Task: estimate the HSE06 result for CaHOF in Pmn21.
Answer: unit-cell parameter a 3.546 Å, lattice parameter b 5.608 Å, unit-cell edge length c 4.947 Å, crystallographic density Dx 2.569 g/cm^3, nearest-neighbor distance averaged over all atoms 1.536 Å and minimum interatomic distance 0.967 Å